{"formula": "In/Nb co-substituted Pca2₁ ZrO₂ (In on 6.25% of cation sites, Nb on 6.25% of cation sites)", "case": "stress-free, one Zr₂₈In₂Nb₂O₆₄ SQS, most favourable unconstrained ferroelectric reversal path identified in a cell of 32 f.u.", "xc": "LDA", "remark": "not checked against measurements; its saddle is one of uniform reversal", "ΔEsw (switching barrier) [meV per formula unit]": 34.4}
{"formula": "ZrO₂:Ge (Pca2₁, Ge on 6.25% of cation sites)", "case": "(001) thin film, in-plane biaxial strain 0%, one Zr₃₀Ge₂O₆₄ quasirandom supercell, homogeneous ferroelectric switching with the path passing through the tetragonal polymorph", "xc": "LDA", "remark": "not checked against measurements", "ΔEsw (switching barrier) [meV per formula unit]": 22.7, "energy difference between the reversed and initial states at fixed dopant positions [meV per formula unit]": 9.7, "Ps along c (ΔP/2) [μC/cm2]": 47.8}
{"formula": "polar orthorhombic (space group No. 29) ZrO₂ co-substituted with Y (6.25% of cation sites) and Ce (3.12% of cation sites) plus compensating O-site vacancies (1.56% of O sites)", "case": "zero pressure, single Zr₂₉Y₂CeO₆₃ SQS realization, uniform (no nucleation or domain walls) switching via Pbcm with through-plane O displacement past the cations", "xc": "r²SCAN+rVV10", "remark": "not checked against measurements", "ΔEsw (switching barrier) [meV per formula unit]": 133.0, "energy difference between the reversed and initial states at fixed dopant positions [meV per formula unit]": 13.6, "Ps along c (ΔP/2) [μC/cm2]": 68.1}
{"formula": "polar orthorhombic (space group No. 29) HfO₂ co-substituted with Y (6.25% of cation sites) and Ce (3.12% of cation sites) plus compensating O-site vacancies (1.56% of O sites)", "case": "0 GPa, one Hf₂₉Y₂CeO₆₃ quasirandom supercell, spatially uniform +P to −P switching, tetragonal pathway", "xc": "PBEsol", "remark": "not checked against measurements", "ΔEsw (switching barrier) [meV per formula unit]": 60.2, "energy difference between the reversed and initial states at fixed dopant positions [meV per formula unit]": 25.5, "Ps along c (ΔP/2) [μC/cm2]": 47.7}
{"formula": "Mg-Ta co-doped wurtzite AlN with 16.7% Mg and 8.33% Ta on the cation sites", "case": "(0001) layer under equibiaxial strain of -3%, one Al₃₆Mg₈Ta₄N₄₈ special quasi-random cell, domain-wall-free polarity inversion through the h-BN-like layered structure", "xc": "HSE06 on r²SCAN+rVV10 geometries", "remark": "not checked against measurements", "ΔEsw (switching barrier) [meV per formula unit]": 561.4}
{"formula": "polar orthorhombic (space group No. 29) Hf₀.₅Zr₀.₅O₂ co-substituted with La (6.25% of cation sites) and Ti (3.12% of cation sites) plus compensating O-site vacancies (1.56% of O sites)", "case": "zero pressure, single Zr₁₅Hf₁₄La₂TiO₆₃ SQS realization, uniform (no nucleation or domain walls) switching via Pbcm with through-plane O displacement past the cations", "xc": "HSE06 on r²SCAN+rVV10 geometries", "remark": "not checked against measurements", "ΔEsw (switching barrier) [meV per formula unit]": 159.6}
{"formula": "wurtzite GaN with Sc on 41.7% of the cation sites", "case": "(0001) film at -1% biaxial strain, one quasi-random Ga28Sc20N48 cell, uniform polarization reversal through the layered hexagonal structure", "xc": "PBEsol", "remark": "not checked against measurements", "ΔEsw (switching barrier) [meV per formula unit]": 300.7, "energy difference between the reversed and initial states at fixed dopant positions [meV per formula unit]": -1.3}
{"formula": "Sc-doped wurtzite GaN with Sc on 25% of cation sites", "case": "(0001) layer under equibiaxial strain of +1%, one Ga₃₆Sc₁₂N₄₈ special quasi-random cell, domain-wall-free polarity inversion through the h-BN-like layered structure", "xc": "LDA", "remark": "not checked against measurements", "ΔEsw (switching barrier) [meV per formula unit]": 320.5, "energy difference between the reversed and initial states at fixed dopant positions [meV per formula unit]": 2.2}
{"formula": "wurtzite Al0.75Sc0.25N with Ga on 16.7% of the cation sites", "case": "(0001) film at -2% biaxial strain, one quasi-random Al28Sc12Ga8N48 cell, lowest unconstrained path found for polarization reversal in 48 formula units", "xc": "LDA", "remark": "not checked against measurements", "ΔEsw (switching barrier) [meV per formula unit]": 89.4}
{"formula": "Zn-Nb co-doped wurtzite GaN with 16.7% Zn and 8.33% Nb on the cation sites", "case": "stress-free, one Ga₃₆Zn₈Nb₄N₄₈ SQS, most favourable unconstrained ferroelectric reversal path identified in a cell of 48 f.u.", "xc": "r²SCAN+rVV10", "remark": "not checked against measurements", "ΔEsw (switching barrier) [meV per formula unit]": 108.0}
{"formula": "Ca-doped polar orthorhombic Hf₀.₅Zr₀.₅O₂ (Pca2₁) with Ca on 3.12% of cation sites and charge-compensating vacancies on 1.56% of O sites", "case": "biaxially strained (-1%) (111) film, single Zr₁₆Hf₁₅CaO₆₃ SQS, coherent polarization reversal by exchange of the polar and nonpolar spacer layers", "xc": "r2SCAN", "remark": "not checked against measurements", "ΔEsw (switching barrier) [meV per formula unit]": 51.7, "energy difference between the reversed and initial states at fixed dopant positions [meV per formula unit]": 20.4, "Ps along c (ΔP/2) [μC/cm2]": 49.0}
{"formula": "Sc-doped polar orthorhombic Hf₀.₅Zr₀.₅O₂ (Pca2₁) with Sc on 6.25% of cation sites and charge-compensating vacancies on 1.56% of O sites", "case": "(111) film, 0% biaxial strain, one Hf₁₅Zr₁₅Sc₂O₆₃ SQS, lowest-barrier unconstrained switching path found, 32 f.u.", "xc": "HSE06 on r²SCAN+rVV10 geometries", "remark": "not checked against measurements; its saddle is one of uniform reversal", "ΔEsw (switching barrier) [meV per formula unit]": 43.9}
{"formula": "polar orthorhombic (Pca21) HfO2 with Dy on 6.25% of the cation sites and compensating vacancies on 1.56% of the O sites", "case": "stress-free, one quasi-random Hf30Dy2O63 cell, uniform polarization reversal with oxygen crossing the cation planes, through Pbcm", "xc": "HSE06 on r²SCAN+rVV10 geometries", "remark": "not checked against measurements", "ΔEsw (switching barrier) [meV per formula unit]": 190.7}
{"formula": "ZrO₂:Ce (Pca2₁, Ce on 18.8% of cation sites)", "case": "stress-free, one SQS (Zr₂₆Ce₆O₆₄), homogeneous switching, polar layers become spacers and spacers become polar", "xc": "PBEsol", "remark": "not checked against measurements", "ΔEsw (switching barrier) [meV per formula unit]": 11.5, "energy difference between the reversed and initial states at fixed dopant positions [meV per formula unit]": 2.3, "Ps along c (ΔP/2) [μC/cm2]": 43.4}
{"formula": "polar o-phase of Hf₀.₅Zr₀.₅O₂ (Pca2₁)", "case": "biaxially strained (+3%) (111) film, single Hf₁₆Zr₁₆O₆₄ SQS, coherent polarization reversal by exchange of the polar and nonpolar spacer layers", "xc": "r2SCAN", "remark": "not checked against measurements; another path to the same state is lower", "ΔEsw (switching barrier) [meV per formula unit]": 29.7}
{"formula": "polar orthorhombic (Pca21) ZrO2 with N on 3.12% of the anion sites and compensating vacancies on 1.56% of the O sites", "case": "stress-free, Zr32O61N2 cell, uniform polarization reversal with oxygen crossing the cation planes, through Pbcm", "xc": "LDA", "remark": "not checked against measurements", "ΔEsw (switching barrier) [meV per formula unit]": 148.0, "energy difference between the reversed and initial states at fixed dopant positions [meV per formula unit]": 17.3, "Ps along c (ΔP/2) [μC/cm2]": 66.6}
{"formula": "polar o-phase of Hf₀.₂₅Zr₀.₇₅O₂ (Pca2₁)", "case": "zero pressure, single Zr₂₄Hf₈O₆₄ SQS realization, uniform (no nucleation or domain walls) switching via Pbcm with through-plane O displacement past the cations", "xc": "r2SCAN", "remark": "not checked against measurements", "ΔEsw (switching barrier) [meV per formula unit]": 152.0, "Ps along c (ΔP/2) [μC/cm2]": 68.2}
{"formula": "Hf₀.₅Zr₀.₅O₂:Ge (Pca2₁, Ge on 6.25% of cation sites)", "case": "0 GPa, one Hf₁₅Zr₁₅Ge₂O₆₄ quasirandom supercell, spatially uniform +P to −P switching, tetragonal pathway", "xc": "r2SCAN", "remark": "not checked against measurements", "ΔEsw (switching barrier) [meV per formula unit]": 27.7, "energy difference between the reversed and initial states at fixed dopant positions [meV per formula unit]": 9.6, "Ps along c (ΔP/2) [μC/cm2]": 42.0}
{"formula": "Ca-Si co-doped wurtzite AlN with 8.33% Ca and 8.33% Si on the cation sites", "case": "(0001) film, +2% biaxial strain, one Al₄₀Ca₄Si₄N₄₈ SQS, lowest-barrier unconstrained switching path found, 48 f.u.", "xc": "r2SCAN", "remark": "not checked against measurements", "ΔEsw (switching barrier) [meV per formula unit]": 71.0}
{"formula": "wurtzite GaN with Zn on 16.7% of the cation sites and Si on 16.7% of the cation sites", "case": "stress-free, one quasi-random Ga32Zn8Si8N48 cell, uniform polarization reversal through the layered hexagonal structure", "xc": "r2SCAN", "remark": "not checked against measurements", "ΔEsw (switching barrier) [meV per formula unit]": 489.8, "energy difference between the reversed and initial states at fixed dopant positions [meV per formula unit]": 1.8, "Ps along c (ΔP/2) [μC/cm2]": 136.5}
{"formula": "Lu-doped wurtzite AlN with Lu on 8.33% of cation sites", "case": "(0001) layer under equibiaxial strain of +2%, one Al₄₄Lu₄N₄₈ special quasi-random cell, domain-wall-free polarity inversion through the h-BN-like layered structure", "xc": "PBEsol", "remark": "not checked against measurements", "ΔEsw (switching barrier) [meV per formula unit]": 224.1, "energy difference between the reversed and initial states at fixed dopant positions [meV per formula unit]": 0.2, "Ps along c (ΔP/2) [μC/cm2]": 116.4}
{"formula": "wurtzite AlN with Mg on 16.7% of the cation sites and Zr on 16.7% of the cation sites", "case": "stress-free, one quasi-random Al32Mg8Zr8N48 cell, uniform polarization reversal through the layered hexagonal structure", "xc": "LDA", "remark": "not checked against measurements", "ΔEsw (switching barrier) [meV per formula unit]": 74.3, "energy difference between the reversed and initial states at fixed dopant positions [meV per formula unit]": -6.6, "Ps along c (ΔP/2) [μC/cm2]": 114.3}
{"formula": "Ge-doped wurtzite Al₀.₆₇Sc₀.₃₃N with Ge on 18.8% of cation sites and charge-compensating vacancies on 6.25% of cation sites", "case": "no applied stress, one quasirandom Al₂₀Sc₁₆Ge₉N₄₈ supercell, single-domain homogeneous reversal by way of the h-BN-type structure", "xc": "PBEsol", "remark": "not checked against measurements", "ΔEsw (switching barrier) [meV per formula unit]": 90.0, "energy difference between the reversed and initial states at fixed dopant positions [meV per formula unit]": 7.6, "Ps along c (ΔP/2) [μC/cm2]": 101.2}
{"formula": "Y/Ta co-substituted Pca2₁ ZrO₂ (Y on 6.25% of cation sites, Ta on 6.25% of cation sites)", "case": "uniform cation-plane-crossing switching path through Pbcm (oxygen crosses), (001) film, ε_biax = -2%, one quasirandom Zr₂₈Y₂Ta₂O₆₄ cell", "xc": "HSE06 on r²SCAN+rVV10 geometries", "remark": "not checked against measurements", "ΔEsw (switching barrier) [meV per formula unit]": 144.0}
{"formula": "polar orthorhombic (Pca21) HfO2 with Ce on 9.38% of the cation sites", "case": "stress-free, one quasi-random Hf29Ce3O64 cell, uniform polarization reversal with the polar and spacer layers swapping roles", "xc": "PBEsol", "remark": "not checked against measurements; another path to the same state is lower", "ΔEsw (switching barrier) [meV per formula unit]": 77.2}
{"formula": "Gd-doped wurtzite GaN with Gd on 8.33% of cation sites", "case": "(0001) film, 0% biaxial strain, one Ga₄₄Gd₄N₄₈ SQS, lowest-barrier unconstrained switching path found, 48 f.u.", "xc": "r2SCAN", "remark": "not checked against measurements", "ΔEsw (switching barrier) [meV per formula unit]": 94.2}
{"formula": "polar orthorhombic (Pca21) ZrO2 with Mg on 3.12% of the cation sites and compensating vacancies on 1.56% of the O sites", "case": "(001) film at 0% biaxial strain, one quasi-random Zr31MgO63 cell, lowest unconstrained path found for polarization reversal in 32 formula units", "xc": "r2SCAN", "remark": "not checked against measurements; the path passes a structure below both polar states", "ΔEsw (switching barrier) [meV per formula unit]": 30.5}
{"formula": "Sm-doped polar orthorhombic ZrO₂ (Pca2₁) with Sm on 6.25% of cation sites and charge-compensating vacancies on 1.56% of O sites", "case": "zero pressure, single Zr₃₀Sm₂O₆₃ SQS realization, uniform (no nucleation or domain walls) switching via Pbcm with through-plane O displacement past the cations", "xc": "LDA", "remark": "not checked against measurements", "ΔEsw (switching barrier) [meV per formula unit]": 128.4, "energy difference between the reversed and initial states at fixed dopant positions [meV per formula unit]": 3.0, "Ps along c (ΔP/2) [μC/cm2]": 66.3}
{"formula": "polar orthorhombic (Pca21) Hf0.5Zr0.5O2 with Ce on 6.25% of the cation sites", "case": "(001) film at -1% biaxial strain, one quasi-random Hf15Zr15Ce2O64 cell, uniform polarization reversal with oxygen crossing the cation planes, through Pbcm", "xc": "r²SCAN+rVV10", "remark": "not checked against measurements", "ΔEsw (switching barrier) [meV per formula unit]": 142.3, "energy difference between the reversed and initial states at fixed dopant positions [meV per formula unit]": -0.1, "Ps along c (ΔP/2) [μC/cm2]": 68.0}
{"formula": "Hf₀.₂₅Zr₀.₇₅O₂:Ce (Pca2₁, Ce on 6.25% of cation sites)", "case": "0 GPa, one Zr₂₃Hf₇Ce₂O₆₄ quasirandom supercell, spatially uniform +P to −P switching, tetragonal pathway", "xc": "LDA", "remark": "not checked against measurements", "ΔEsw (switching barrier) [meV per formula unit]": 34.4, "energy difference between the reversed and initial states at fixed dopant positions [meV per formula unit]": 2.5, "Ps along c (ΔP/2) [μC/cm2]": 53.6}
{"formula": "wurtzite AlN co-doped with Hf on 8.33% of cation sites and C on 8.33% of anion sites", "case": "no applied stress, one quasirandom Al₄₄Hf₄C₄N₄₄ supercell, single-domain homogeneous reversal by way of the h-BN-type structure", "xc": "PBEsol", "remark": "not checked against measurements", "ΔEsw (switching barrier) [meV per formula unit]": 158.0, "energy difference between the reversed and initial states at fixed dopant positions [meV per formula unit]": 18.3, "Ps along c (ΔP/2) [μC/cm2]": 122.3}
{"formula": "wurtzite AlN with Sc on 25% of the cation sites", "case": "(0001) film at -2% biaxial strain, one quasi-random Al36Sc12N48 cell, uniform polarization reversal through the layered hexagonal structure", "xc": "PBEsol", "remark": "not checked against measurements", "ΔEsw (switching barrier) [meV per formula unit]": 392.8, "energy difference between the reversed and initial states at fixed dopant positions [meV per formula unit]": 3.4}